Calculations on a substitutional Zr impurity at the Hf site in HfTi<sub>5</sub>N<sub>5</sub> (C2/m) (substitution level 1/4) with GGA-PBEsol yield a density of states within about 0.4 eV of the Fermi energy of 0.469 states/eV per atom. Calculations on an IrPtNi<sub>2</sub>Al<sub>4</sub>(1 0 0) slab (I4mm) (10.1 Å thick film) with GGA-PBEsol yield an E<sub>surf</sub> of 1.7 J m⁻². With BEEF-vdW, we obtain for a (10-10)-oriented film of AuGa (about 10 Å thick, with silicon in place of the outermost gallium) (remark: doubtful) a density of states within about 0.2 eV of the Fermi energy of 0.345 states/eV per atom. Calculations on LaPt<sub>3</sub>Sb (I4mm) with PET-OMat-S (machine-learned potential) yield a V/N of 21 Å3/atom.